First-principles data

ScW (001) (space group P4/nmm, No. 129), d<sub>slab</sub> = 15.0 Å | r2SCAN+SOC | E<sub>surf</sub>: 0.80 J/m2